First-principles data

crystal & symmetry & system & theory & remark & result \\
\hline
AgScY2 & #123 & Ta dopant on a Sc site (Ta_Sc), 1-in-8 replacement & MS-PBEl & doubtful: it includes the strain energy of another functional's geometry & ΔE_sub 0.91 eV \\
CrRbCl3 & #2 & neutral Cl interstitial (Cl_i), 30 atoms per supercell & r2SCAN+rVV10 & not the ground state & cell spin magnetic moment 23 μB; maximum atom-resolved spin moment 3.567 μB \\
Y4As3Sb & Cmmm & S substituting for As (site 1 of 2), 1 in 12 & HSE12s & - & mean density of states in a window of roughly ±0.4 eV centred on E_F 0.105 states/eV per atom \\
GaNi2La2 & #65 & - & rev-vdW-DF2 & - & computed bandgap 0.00 eV \\
ReMoSe4 & #59 & nanosheet, 4 layers thick & LDA & - & work function φ 4.48 eV \\
Sr2Ir3CuGa4 & P-4m2 & - & LDA & - & mean density of states in a window of roughly ±0.4 eV centred on E_F 0.461 states/eV per atom \\
CuAu2 & #139 & (001)-oriented surface, t_film = 11.0 Å & AM05 & doubtful: it includes the strain energy of another functional's geometry & γ_surf 1.11 J m⁻² \\
Zr3AlN & Cmcm & - & HSE06 & - & volume 17.3 Å3/atom \\
eldfellite (FeNaS2O8) & - & - & PBEsol+DMFT & not the ground state & largest screened d-shell local moment in the paramagnetic phase 4.727 μB; largest instantaneous d-electron local moment 4.752 μB \\
Al2V5 & #12 & - & HSE06 & - & mean density of states in a window of roughly ±0.2 eV centred on E_F 0.617 states/eV per atom \\
Sb4Se3Te3 & - & nanosheet & HSE06 & - & computed max. energy gap near E_F 0.945 eV; computed highest occupied to lowest unoccupied eigenvalue gap 0.945 eV \\
GaNb2C MAX phase & #194 & Fe dopant on a Ga site (Fe_Ga), 25% Fe-doped & WC & - & mean density of states in a window of roughly ±0.4 eV centred on E_F 0.453 states/eV per atom; spin polarisation near the Fermi level -3.83 %; cell spin magnetic moment 1.258 μB; maximum atom-resolved spin moment 1.581 μB \\